Computed values

TaW2Mo [C2/m]; r²SCAN; elastic shear modulus: 131 GPa; Young modulus: 339 GPa
Sc3Sn2N2 [R-3m]; r²SCAN; ρ: 5.78 g/cm3; energy above the convex hull of competing phases: 131 meV atom⁻¹; energy of cohesion: 5.33 eV atom⁻¹; N(EF): 0.35 per eV per atom
KCu2GeSe4 [I-42m]; r2SCAN+rVV10, with faces that a learned potential relaxed and DFT didn't; nanoparticle formation energy ΔEf at a size of 5 nm, using slab models relaxed only with a machine-learned interatomic potential: -0.412 eV atom⁻¹
InAlCl4 [P21/c]; r²SCAN; incompressibility: 8 GPa